{"compound": "TiMnRuAl", "space_group": "F-43m", "system": "spins up-up-down-down", "method": "BLYP", "remark": "doubtful: it includes the strain energy of another functional's geometry", "relative total energy (ferromagnetic start = 0) [meV per Mn atom]": 66.98}
{"compound": "Mn2Co4SiGe", "space_group": "P4/mmm", "system": "+1% biaxial strain in the (001) plane", "method": "MACE-MPA-0 (machine-learned potential)", "strain energy [meV atom⁻¹]": 1.597, "direction-averaged in-plane stress σ_ip (positive for tension) [GPa]": 2.232}
{"compound": "Sr6Pt2Au", "space_group": "P-31m", "method": "HSE06", "calculated band gap E_g [eV]": 0.00}
{"compound": "tetragonal Co2 Fe1 Sn1", "space_group": "No. 123", "system": "biaxial ε_∥ = +0.8%, (001) plane", "method": "PBEsol+DMFT", "maximum long-time d-shell magnetic moment in the paramagnetic phase [μ_B]": 2.558, "maximum instantaneous local moment of a d shell [μ_B]": 2.748}
{"compound": "rhombohedral Bi1 F6 Rh1", "space_group": "No. 148", "method": "SevenNet-l3i5 (machine-learned potential)", "ΔH_f [eV atom⁻¹]": -2.00}
{"compound": "triclinic C6H4BrNO2", "space_group": "No. 1", "system": "at 2 GPa", "method": "r2SCAN+D3(BJ)", "atomic volume [Å³/atom]": 10.3}
{"compound": "InAl3BN5", "space_group": "Cm", "method": "HSE06", "a [Å]": 10.08, "length of lattice vector b [Å]": 3.058, "lattice parameter c [Å]": 7.542, "density [g/cm3]": 4.505, "mean nearest-neighbor separation [Å]": 1.791, "lattice angle β of the conventional cell [°]": 118.7}
{"compound": "trigonal Co8 Ta1 Ti1 W2", "space_group": "No. 156", "method": "MACE-MPA-0 (machine-learned potential)", "ΔH_f [eV atom⁻¹]": -0.13}
{"compound": "monoclinic As1 Ga3 In3 N5", "space_group": "No. 6", "method": "HSE06", "ΔH_f [eV atom⁻¹]": -0.07}
{"compound": "PuBr3", "system": "sheet", "method": "BLYP+U", "E_vac − E_VBM [eV]": 6.38}
{"compound": "tetragonal Al1 Ga1 N4 Sc2", "space_group": "No. 82", "system": "+3% strain along [110], no Poisson relaxation", "method": "DSH", "calculated band gap E_g [eV]": 4.58}
{"compound": "Zr2ScCo3", "space_group": "Immm", "method": "MACE-MPA-0 (machine-learned potential)", "modulus of rigidity (Hill average) [GPa]": 44.35, "VRH-averaged elastic modulus E [GPa]": 119.4, "ν_VRH": 0.346, "longitudinal sound speed in the polycrystalline material [km/s]": 5.197, "S-wave velocity of the polycrystalline material [km/s]": 2.521, "elastic-constant Debye temperature T_D [K]": 334.5}
{"compound": "ZrI2", "space_group": "P-3m1", "method": "RPA@r2SCAN", "ΔH_f [eV atom⁻¹]": -1.05, "experiment": "ZrI2 (phase not stated): formation enthalpy -259 kJ/mol (298 K)"}
{"compound": "rhombohedral In1 P1 S2", "space_group": "No. 166", "method": "OFR2", "average DOS within approximately ±0.2 eV of the Fermi level [states/eV per atom]": 0.238, "⟨v_F⟩ [10⁵ m/s]": 6.499}
{"compound": "trigonal Al3 As2 B3 P4", "space_group": "No. 156", "method": "PET-OMAD-S (machine-learned potential)", "ΔH_f [eV atom⁻¹]": -0.15}
{"compound": "tetragonal Ge1 Li2 Mn1 Se4", "space_group": "No. 121", "method": "r2SCAN", "ΔH_f [eV atom⁻¹]": -0.92}